DFT results

- CoNiSi4 (space group Pmmn), point defect Al_Co, substituted fraction x = 1/4: r²SCAN density of states within about 0.4 eV of the Fermi level 0.301 states/eV per atom
- MgHf12In3 (space group P4/mmm), point defect Zr_Hf (site 4 of 5), x_Zr = 4.17%: GGA-PBEsol density of states within about 0.4 eV of the Fermi level 0.827 states/eV per atom